DFT results

amorphous InGaZnO4 generated with a cooling rate of 270 K/ps, O atom (of those within 4 Å) whose 1s level changes most at an O vacancy holding one H (charge +1) / LAK on r2SCAN geometries (remark: such values missed their lab check; a learned potential made the glass; some sites include a lasting rearrangement of the glass) / size of the quadrupole coupling C_Q of ¹⁷O (mean over the 3 sites where it's bonded to 2 In, 1 Ga and 1 Zn): 2.70 MHz